* anosovite-type Ta3N5: r²SCAN (remark: the highest of several in any direction) LO phonon at Γ 954 cm⁻¹
* chalcopyrite CuInS2 in I-42d, #122: r²SCAN+D3 (remark: the highest of several in any direction) LO phonon at Γ 345 cm⁻¹
* orthorhombic K3SbS4: revPBE+D3 (remark: the highest of several in any direction) LO phonon at Γ 375 cm⁻¹
* NdVO4 in I41/amd: RPBE (remark: the highest of several in any direction) LO phonon at Γ 897 cm⁻¹
* Rb2ZrF6 in P-3m1, #164: revPBE+D3 (remark: the highest of several in any direction) LO phonon at Γ 552 cm⁻¹
* cubic BaZrO3 in Pm-3m: HSE (remark: the highest of several) LO phonon at Γ 696 cm⁻¹
* scheelite-type BaWO4 in I41/a: B3LYP (remark: the highest of several in any direction) LO phonon at Γ 896 cm⁻¹
* TiS3 in P21/m, #11: revPBE (remark: the highest of several in any direction) LO phonon at Γ 551 cm⁻¹
* GaN: PBE+D3 (remark: the highest of several in any direction) LO phonon at Γ 714 cm⁻¹ [expt.: zone-centre LO phonon 743 cm⁻¹ (wurtzite, E1)]
* sulvanite (Cu3VS4): r²SCAN (remark: the highest of several) LO phonon at Γ 460 cm⁻¹
* kalininite (ZnCr2S4): HSE (remark: the highest of several) LO phonon at Γ 405 cm⁻¹
* Nd2Zr2O7 in Fd-3m: PBE+D3 (remark: the highest of several) LO phonon at Γ 652 cm⁻¹